DFT results

InGaO3 in #155; r²SCAN (remark: doubtful: it includes the strain energy of another functional's geometry); formation energy: -1.93 eV/atom
HfTiCN in #160; r²SCAN (remark: doubtful: it includes the strain energy of another functional's geometry); formation energy: -1.57 eV/atom
MnCo2Nb2O8 in #15; PBE+U; formation energy: -2.38 eV/atom
TaWGe2Si2 in Amm2; PBE; formation energy: -0.19 eV/atom
TiWCN in #160; RPBE; formation energy: -0.59 eV/atom
Mn2Co2N in #65; PBE (remark: doubtful); formation energy: -0.08 eV/atom
Ni2Te2O9 in #43; PBE+U; formation energy: -1.04 eV/atom
SnWSe4 in #164; PBE (remark: doubtful: it includes the strain energy of another functional's geometry); formation energy: -0.17 eV/atom
Sc2PbSe4 in #62; PBE; formation energy: -1.36 eV/atom
ZrNF in #216; PBE; formation energy: -2.31 eV/atom
Pt7PdGeSi7 in #6; LDA (remark: doubtful: it includes the strain energy of another functional's geometry); formation energy: -0.67 eV/atom
Ag3Cu2NiAl2 in #38; LDA (remark: doubtful: it includes the strain energy of another functional's geometry); formation energy: -0.11 eV/atom
RbLi2CrO3 in #63; PBE+U; formation energy: -1.86 eV/atom
GaAlNAs in #156; PBEsol+D3(BJ) (remark: doubtful: it includes the strain energy of another functional's geometry); formation energy: -0.32 eV/atom
BaAgMn2F7 in #74; PBE+U; formation energy: -2.98 eV/atom
NbO2 in #12; PBEsol; formation energy: -2.64 eV/atom; vs experiment: NbO2 (I41/a): formation enthalpy -194 kcal/mol (298 K)
KTlAl2Cl8 in #65; PBEsol; formation energy: -1.48 eV/atom
Mn3Bi4O6F6 in #217; PBE+U; formation energy: -2.26 eV/atom
PbFe2ZrO6 in #146; PBEsol (remark: doubtful: it includes the strain energy of another functional's geometry); formation energy: -1.82 eV/atom
Ge4Si3C in #6; PET-OMAD-S (machine-learned potential); formation energy: 0.25 eV/atom
MoRu3 in P63/mmc; PET-OMat-S (machine-learned potential); formation energy: -0.06 eV/atom
Bi6TeSe5 in #156; PBE+D3(BJ); formation energy: -0.30 eV/atom
ordered AuI0.5Br0.5 in #109; PBE+D3(BJ); formation energy: -0.16 eV/atom
ordered Cd0.5Hg0.5Se0.5Te0.5 in #160; PET-OMat-S (machine-learned potential); formation energy: -0.36 eV/atom
Sb4O5S5 in #2; MACE-MPA-0 (machine-learned potential); formation energy: -0.51 eV/atom
MgZnSe2 in R-3m; PET-OMat-S+D3(BJ) (machine-learned potential); formation energy: -0.84 eV/atom
K2Au2Zr2PN3 in #42; PBEsol; formation energy: -0.57 eV/atom
SnPbSe2 in #123; r²SCAN; formation energy: -0.55 eV/atom
HfZrTiN3 in P3m1; PET-OMat-S (machine-learned potential); formation energy: -1.78 eV/atom
AgLi2N in P4/mmm; PET-OMat-S (machine-learned potential); formation energy: -0.16 eV/atom
BaAlSn in P-6m2; r²SCAN; formation energy: -0.57 eV/atom
Pd3TeSe5 in #156; optB86b-vdW; formation energy: -0.30 eV/atom